Computed values

ScMg4Al3B16(10-18) slab in P6/mmm
functional: r²SCAN
surface energy per unit area: 2.1 J m-2

NaZrSe2(100) slab in I41/amd
functional: r²SCAN
surface energy per unit area: 0.3 J m-2

Tl4Si2Te5Se in C2
functional: strained cells' stresses (r2SCAN+rVV10)
longitudinal modulus used as AMSET input: 21 GPa

Li5SrMgBi3 in R3m, temperature: 300
functional: r2SCAN+rVV10
lattice thermal conductivity along the most conductive direction at 300 K (BTE, r2SCAN): 1.80 W/(m·K)
isotope-pure κph at T = 300 K, averaged over directions (BTE, r2SCAN): 1.62 W/(m·K)
relative weight of four-phonon processes in the scattering of heat-conducting phonons at 300 K (r2SCAN Boltzmann transport): 23.5 %
phonon mean free path at 50% cumulative lattice thermal conductivity at 300 K (BTE, r2SCAN): 29.5 nm
lattice thermal conductivity along the a axis at 300 K from the Boltzmann transport equation with r2SCAN: 1.80 W/(m·K)
κph(300 K) parallel to b from the Peierls–Boltzmann equation at the r²SCAN level: 1.80 W/(m·K)

PrIr2Si2 in P4/nmm, (101) surface
functional: r²SCAN
surface energy per unit area: 1.8 J m-2

Nb2W2AlC3 in P63/mmc
functional: r²SCAN
magnetic moment: 0.0 Bohr magnetons per atom

PZT 50/50 (Pb2ZrTiO6) in I4mm
functional: DD-RSH-CAM with spin-orbit coupling
calculated band-gap energy: 3.5 eV

Zn2MnO3 in Cc, start: HSE06
functional: DFT (HSE06)
HSE06 generalized Kohn–Sham gap underlying the G₀W₀ calculation: 1.98 eV